| Compound | Space group | Method | Result |
|---|---|---|---|
| Al5Co4Si | C2/m, monoclinic | r2SCAN | unscreened plasma energy of free electrons 4.33 eV; least unscreened plasma energy over polarisations 3.83 eV; lowest plasmon 18.93 eV; plasmonic quality −ε1/ε2 at 633 nm 0.38; sunlight absorbed by an opaque piece 43 %; daylight through a 10 nm film 43 % |
| VZr2Si2 | P4/mbm, tetragonal | r2SCAN | volume 17 Å³ per atom |
| GaInBa2S5 | Cmc21, orthorhombic | r²SCAN+rVV10 | energy above hull 29 meV/atom; cohesive energy 4.44 eV/atom; density 4.53 g/cm³ |
| LaAu3Zn2 | Cmcm | r2SCAN | states at the Fermi level per eV per atom of its element (La 5d) 0.83; states at the Fermi level per eV per atom of its element (La 4f) 0.13; states at the Fermi level per eV per atom of its element (Au 5d) 0.048; states at the Fermi level per eV per atom of its element (Zn 3d) 0.006 |
| ZrRh5As | P4/mmm | r2SCAN | quadrupole coupling size (As) 36.3 MHz; highest NQR line (As) 18.2 MHz |
| InPd8Y3 | R3m, rhombohedral | r2SCAN | interband ε2 (3 eV) 12; interband ε2 (5 eV) 7.2 |
| Ba2GeSi3O10 | P21, monoclinic | r2SCAN | nearest neighbours (Si–O) 1.58 Å; nearest neighbours (Ge–O) 1.69 Å; nearest neighbours (Ba–O) 2.70 Å |
| Na2PtS3 | C2/m | r²SCAN shifted to the HSE06 gap | refractive index at 589 nm (perpendicular to the ab plane) 2.86; refractive index at 589 nm (along a) 3.40; refractive index at 589 nm (along b) 3.45 |